{"formula": "Li₂PbThTe₄", "sg": "P2/m, No. 10", "xc": "r2SCAN+rVV10", "electrons per atom (filled shells, Pb 6s)": 2.0, "band centre from the valence band top (filled shells, Pb 6s) [eV]": -7.22, "electrons per atom (filled shells, Pb 6p)": 1.8, "electrons per atom (filled shells, Th 6d)": 2.4, "electrons per atom (filled shells, Th 5f)": 0.6, "band centre from the valence band top (filled shells, Th 5f) [eV]": -1.38}
{"formula": "YbCd₄O(BO₃)₃", "sg": "Cm, No. 8", "xc": "r2SCAN", "electrons per atom (filled shells, Yb 5d)": 1.2, "band centre from the valence band top (filled shells, Yb 5d) [eV]": -3.24, "electrons per atom (filled shells, Yb 4f)": 13, "band centre from the valence band top (filled shells, Yb 4f) [eV]": -1.39, "electrons per atom (filled shells, Cd 4d)": 9.9, "band centre from the valence band top (filled shells, Cd 4d) [eV]": -6.41}
{"formula": "Y₂Pt₄ZnSi₃", "sg": "P4̄m2, No. 115", "xc": "r2SCAN", "electrons per atom (filled shells, Si 3p)": 3.0, "band centre from the Fermi level (filled shells, Si 3p) [eV]": -4.20}
{"formula": "Sc₂Si", "sg": "Pnma, No. 62", "xc": "r2SCAN", "electrons per atom (filled shells, Sc 3d)": 1.9, "band centre from the Fermi level (filled shells, Sc 3d) [eV]": -1.77, "electrons per atom (filled shells, Si 3p)": 3.5, "band centre from the Fermi level (filled shells, Si 3p) [eV]": -2.58}
{"formula": "LaCu2Zn4", "sg": "I4/mmm", "xc": "r2SCAN", "electrons per atom (filled shells, Zn 3d)": 9.9, "band centre from the Fermi level (filled shells, Zn 3d) [eV]": -7.70}
{"formula": "GdPuO4", "sg": "I41/amd", "xc": "r2SCAN+U", "electrons per atom (filled shells, Gd 5d)": 1.1, "band centre from the valence band top (filled shells, Gd 5d) [eV]": -3.24, "electrons per atom (filled shells, Gd 4f)": 7.1, "band centre from the valence band top (filled shells, Gd 4f) [eV]": -2.49, "electrons per atom (filled shells, Pu 6d)": 1.4, "band centre from the valence band top (filled shells, Pu 6d) [eV]": -3.85}
{"formula": "Tm3Pt2Ga9", "sg": "Immm", "xc": "r2SCAN", "electrons per atom (filled shells, Ga 4p)": 2.2, "band centre from the Fermi level (filled shells, Ga 4p) [eV]": -3.85}
{"formula": "Pd₂PtTe₂", "sg": "Ibam, No. 72", "xc": "r2SCAN", "electrons per atom (filled shells, Te 5p)": 4.0, "band centre from the Fermi level (filled shells, Te 5p) [eV]": -4.59}
{"formula": "K₃AgMn₂Br₉", "sg": "P3̄m1, No. 164", "xc": "r2SCAN+U+rVV10", "electrons per atom (filled shells, K 3p)": 6.0, "band centre from the Fermi level (filled shells, K 3p) [eV]": -13.25, "electrons per atom (filled shells, Ag 4d)": 9.7, "band centre from the Fermi level (filled shells, Ag 4d) [eV]": -3.29, "electrons per atom (filled shells, Mn 3d)": 5.2, "band centre from the Fermi level (filled shells, Mn 3d) [eV]": -3.99}
{"formula": "Tm₁₅S₂₂", "sg": "C2/m, No. 12", "xc": "r2SCAN", "electrons per atom (filled shells, Tm 5d)": 1.8, "electrons per atom (filled shells, S 3p)": 4.7, "band centre from the Fermi level (filled shells, S 3p) [eV]": -4.24}
{"formula": "BaNiF₅", "sg": "P2₁2₁2₁, No. 19", "xc": "r2SCAN+U", "electrons per atom (filled shells, Ba 5p)": 6.0, "band centre from the valence band top (filled shells, Ba 5p) [eV]": -9.32, "electrons per atom (filled shells, Ni 3d)": 7.9, "band centre from the valence band top (filled shells, Ni 3d) [eV]": -3.21, "electrons per atom (filled shells, F 2p)": 5.7, "band centre from the valence band top (filled shells, F 2p) [eV]": -2.59}
{"formula": "AgTaMoO₆", "sg": "P3̄1c, No. 163", "xc": "r2SCAN", "electrons per atom (filled shells, Ag 4d)": 9.8, "band centre from the valence band top (filled shells, Ag 4d) [eV]": -1.52, "electrons per atom (filled shells, Ta 5d)": 2.3, "band centre from the valence band top (filled shells, Ta 5d) [eV]": -5.16, "electrons per atom (filled shells, Mo 4d)": 3.3, "band centre from the valence band top (filled shells, Mo 4d) [eV]": -5.66}
{"formula": "SbCl₂F₅", "sg": "P1̄, No. 2", "xc": "r2SCAN+rVV10", "electrons per atom (filled shells, F 2p)": 5.6, "band centre from the valence band top (filled shells, F 2p) [eV]": -4.88}
{"formula": "Pt₂CoAl", "sg": "I4/mmm, No. 139", "xc": "r2SCAN", "electrons per atom (filled shells, Pt 5d)": 9.0, "band centre from the Fermi level (filled shells, Pt 5d) [eV]": -4.02, "electrons per atom (filled shells, Co 3d)": 7.7, "band centre from the Fermi level (filled shells, Co 3d) [eV]": -2.37, "electrons per atom (filled shells, Al 3p)": 2.4, "band centre from the Fermi level (filled shells, Al 3p) [eV]": -4.63}
{"formula": "MnFe₃Co₄", "sg": "Im3̄m, No. 229", "xc": "r2SCAN", "electrons per atom (filled shells, Mn 3d)": 5.8, "band centre from the Fermi level (filled shells, Mn 3d) [eV]": -2.28, "electrons per atom (filled shells, Fe 3d)": 6.6, "band centre from the Fermi level (filled shells, Fe 3d) [eV]": -3.25, "electrons per atom (filled shells, Co 3d)": 7.8, "band centre from the Fermi level (filled shells, Co 3d) [eV]": -2.52}
{"formula": "Na₆CaCl₈", "sg": "Fm3̄m, No. 225", "xc": "r2SCAN", "electrons per atom (filled shells, Cl 3p)": 5.8, "band centre from the valence band top (filled shells, Cl 3p) [eV]": -0.79}
{"formula": "Nd₂Hf₂O₅S₂", "sg": "I4/mmm, No. 139", "xc": "r2SCAN", "electrons per atom (filled shells, S 3p)": 4.7, "band centre from the valence band top (filled shells, S 3p) [eV]": -1.50}
{"formula": "CsK₂ReO₄", "sg": "I4̄, No. 82", "xc": "r2SCAN", "electrons per atom (filled shells, Cs 5p)": 5.9, "band centre from the valence band top (filled shells, Cs 5p) [eV]": -7.99, "electrons per atom (filled shells, K 3p)": 6.0, "band centre from the valence band top (filled shells, K 3p) [eV]": -13.64, "electrons per atom (filled shells, Re 5d)": 4.3, "band centre from the valence band top (filled shells, Re 5d) [eV]": -4.11}
{"formula": "Ba₃AuIn₃", "sg": "C2/m, No. 12", "xc": "r2SCAN", "electrons per atom (filled shells, Ba 5p)": 6.0, "band centre from the Fermi level (filled shells, Ba 5p) [eV]": -14.12, "electrons per atom (filled shells, Au 5d)": 9.7, "band centre from the Fermi level (filled shells, Au 5d) [eV]": -4.56, "electrons per atom (filled shells, In 5s)": 1.5, "band centre from the Fermi level (filled shells, In 5s) [eV]": -5.01}
{"formula": "Ti₄CuZnN₂", "sg": "P6̄m2, No. 187", "xc": "r2SCAN", "electrons per atom (filled shells, Ti 3d)": 2.8, "band centre from the Fermi level (filled shells, Ti 3d) [eV]": -2.35, "electrons per atom (filled shells, Cu 3d)": 9.7, "band centre from the Fermi level (filled shells, Cu 3d) [eV]": -3.02, "electrons per atom (filled shells, Zn 3d)": 9.9, "band centre from the Fermi level (filled shells, Zn 3d) [eV]": -6.97}
{"formula": "Cu₃Ga₃Te₄Se₂", "sg": "C2, No. 5", "xc": "r2SCAN+rVV10", "electrons per atom (filled shells, Cu 3d)": 9.8, "band centre from the valence band top (filled shells, Cu 3d) [eV]": -2.26, "electrons per atom (filled shells, Ga 4s)": 1.1, "band centre from the valence band top (filled shells, Ga 4s) [eV]": -7.57, "electrons per atom (filled shells, Ga 4p)": 1.8, "electrons per atom (filled shells, Te 5s)": 1.7}
{"formula": "ScNbRu2", "sg": "P4/mmm", "xc": "r2SCAN", "electrons per atom (filled shells, Sc 3d)": 1.8, "band centre from the Fermi level (filled shells, Sc 3d) [eV]": -2.67, "electrons per atom (filled shells, Nb 4d)": 4.0, "band centre from the Fermi level (filled shells, Nb 4d) [eV]": -3.20, "electrons per atom (filled shells, Ru 4d)": 7.4, "band centre from the Fermi level (filled shells, Ru 4d) [eV]": -2.86}
{"formula": "CrGeOS", "sg": "R3m", "xc": "r2SCAN+rVV10", "electrons per atom (filled shells, Cr 3d)": 4.5, "band centre from the Fermi level (filled shells, Cr 3d) [eV]": -2.37, "electrons per atom (filled shells, Ge 4s)": 1.6, "band centre from the Fermi level (filled shells, Ge 4s) [eV]": -7.10, "electrons per atom (filled shells, Ge 4p)": 1.9, "band centre from the Fermi level (filled shells, Ge 4p) [eV]": -3.75}
{"formula": "Y₅Cu₂Ga", "sg": "I4/mcm, No. 140", "xc": "r2SCAN", "electrons per atom (filled shells, Y 4d)": 2.1, "band centre from the Fermi level (filled shells, Y 4d) [eV]": -1.46, "electrons per atom (filled shells, Cu 3d)": 9.7, "band centre from the Fermi level (filled shells, Cu 3d) [eV]": -3.36, "electrons per atom (filled shells, Ga 4s)": 1.2, "band centre from the Fermi level (filled shells, Ga 4s) [eV]": -6.09}